Simulation summary

* Ag6SnF12(21-31) slab in R-3: DFT (r2SCAN) electron work function 6.61 eV
* TaMn(101) slab in P4/nmm: DFT (r2SCAN) electron work function 4.24 eV
* LiBa3Sc2GaAs2O5(100) slab in I-4m2: DFT (r2SCAN) electron work function 2.86 eV
* Fe3GeTe2 in P63/mmc, (0001) surface: r²SCAN+rVV10 electron work function 4.63 eV
* Fe13Si2 in P-1, (10-1) surface: DFT (r2SCAN) electron work function 4.14 eV
* LuCuO3(10-10) slab in P6122: r²SCAN+U electron work function 6.11 eV
* LiLa2Rh4As3(112) slab in P-4m2: DFT (r2SCAN) electron work function 3.53 eV
* Au3Ga4Al2(051) slab in Immm: DFT (r2SCAN) electron work function 4.47 eV
* TaRe2C2 in R-3m, (10-14) surface: DFT (r2SCAN) electron work function 4.19 eV
* YCoSi2(10-14) slab in R-3m, spin polarization neglected: DFT (r2SCAN) electron work function 4.27 eV
* ZrNiSi(101) slab in Pnma, spin polarization neglected: DFT (r2SCAN) electron work function 3.41 eV
* V4MnFe3(103) slab in P4/mmm: DFT (r2SCAN) electron work function 4.32 eV
* La5As4H in I4/m, (001) surface: DFT (r2SCAN) electron work function 2.80 eV
* DyPtAu(210) slab in Pnma: DFT (r2SCAN) electron work function 3.83 eV
* Zr3O(0001) slab in P-31m: DFT (r2SCAN) electron work function 3.73 eV
* TiMnSi(112) slab in Pnma: DFT (r2SCAN) electron work function 4.33 eV
* LaBeGa(11-22) slab in P-6m2: DFT (r2SCAN) electron work function 3.31 eV
* LiMnNiGe(110) slab in F-43m: DFT (r2SCAN) electron work function 3.41 eV
* Os3CuAl6(110) slab in P4/mmm: DFT (r2SCAN) electron work function 4.72 eV
* TaMnFe3Ge(10-10) slab in P63mc: r²SCAN+rVV10 electron work function 4.65 eV
* ScFeC(201) slab in P42/mmc: DFT (r2SCAN) electron work function 3.40 eV
* Nb3In in Pm-3n, (111) surface: DFT (r2SCAN) electron work function 3.91 eV
* C14 TaFe2(10-12) slab: DFT (r2SCAN) electron work function 4.07 eV
* LaPd5(10-13) slab in P6/mmm: DFT (r2SCAN) electron work function 4.20 eV